{"compound": "pristine Ru(0001)", "system": "reaction RuCp2 → C10H9Ru* + H* (by C-H scission; RuCp2 = bis(cyclopentadienyl)ruthenium) at a full inhibitor layer of acetic acid (bound by AcOH → C2H3O2* + ½ H2; 7.6 per nm²), less one molecule per cell,, 1.57 nm² cell", "method": "r2SCAN+rVV10", "Bader charge of the reacting Ru atom at the transition state [e]": 0.15, "Bader charge of the reacting C atom at the transition state [e]": -0.27, "Bader charge of the reacting H atom at the transition state [e]": 0.03}